First-principles data

When ZrTiW2N2 (space group Amm2) is calculated with r2SCAN, the lattice parameter a is 3.041 angstrom, the b lattice parameter is 7.014 angstrom, the cell parameter along the c axis is 7.401 angstrom, the calculated density is 11.25 g/cm^3 and the mean NN distance is 2.048 angstrom.
We ran r2SCAN on CaH2 (space group Fm-3m) and found that its G_Hill is 34.21 GPa, its E_Hill is 82.16 GPa, its relative energy E_rel (reference: Pnma structure) is 25.78 meV/atom, its Voigt-Reuss-Hill Poisson ratio ν_VRH is 0.201 and its polycrystalline longitudinal sound velocity is 7.215 km s⁻¹.
We ran PBEsol on VTaP2 (space group Pmc21) and found that its average volume per atom is 14.3 A^3/atom.
We ran BEEF-vdW on Pb2ZnO2Cl2 (space group C2/m) and found that its me* is 0.53 m_0.
When AgCd2InS4 (space group I-42m) (-3% (001) biaxial strain) is calculated with LDA (remark: without LO-TO splitting), the highest optical phonon frequency at Γ is 326 cm^-1.
When Ag2CdSiTe4 (space group I-42m) is calculated with PBEsol, the compression modulus is 48 GPa.
We ran r2SCAN on TiCrNiAl (space group F-43m) (-1.2% uniaxial strain along [001]) and found that its magnetization M is 1.25 μ_B/atom.
We ran MS-PBEl on AlPd2 (space group I4/mmm) (lattice parameters set to AlAu2 values) and found that its DOS within ~0.2 eV of EF is 0.433 states/eV per atom and its average Fermi velocity is 7.040 10⁵ m/s.